{"compound": "ordered In1.75Ga0.25Sn", "space_group": "C2/m", "method": "r2SCAN", "cell volume per atom [Å³ per atom]": 27.6}
{"compound": "NaEuPd4", "space_group": "F-43m", "method": "r2SCAN", "mean Bader basin volume V_Bader of Na [Å^3]": 8.7, "mean Bader basin volume V_Bader of Eu [Å^3]": 19.2, "mean Bader basin volume V_Bader of Pd [Å^3]": 21.0}
{"compound": "Sc2ZrAgO", "space_group": "P4/mmm", "method": "r2SCAN", "E_f [eV per atom]": -1.34}
{"compound": "tetragonal Zn2TiO4", "method": "HSE06", "calculated direct band gap [eV]": 4.16, "calculated E_g^SOC [eV]": 4.15, "measured": "Zn2TiO4 (cubic inverse spinel, Fd-3m): optical gap 3.56 eV (direct Tauc plot, phase assigned within multiphase powder, diffuse reflectance Tauc plot), optical gap 3.44 eV (direct Tauc plot, phase assigned within multiphase powder, diffuse reflectance Tauc plot)"}
{"compound": "Ni2CuZn8", "space_group": "C2/m", "method": "r2SCAN", "n(Ni 3d) per atom summed over filled states": 9.1, "nickel 3d band centre (filled states only, Fermi level at zero) [eV]": -1.83, "n(Cu 3d) per atom summed over filled states": 9.8, "copper 3d band centre (filled states only, Fermi level at zero) [eV]": -3.58, "n(Zn 3d) per atom summed over filled states": 10, "zinc 3d band centre (filled states only, Fermi level at zero) [eV]": -7.86}
{"compound": "K2Ga4O7", "space_group": "P-31m", "method": "r2SCAN", "distance between the nearest gallium and oxygen atoms [Å]": 1.84, "distance between the nearest potassium and oxygen atoms [Å]": 2.83}
{"compound": "LaCuZnFeO6", "space_group": "Pc", "method": "r2SCAN+U", "total magnetic moment per atom [μB/atom]": 0.00}
{"compound": "LaSc3Ni8", "space_group": "P3m1", "method": "r2SCAN", "shortest Ni–Ni distance [Å]": 2.40, "distance between the nearest scandium and nickel atoms [Å]": 2.76, "distance between the nearest lanthanum and nickel atoms [Å]": 2.90}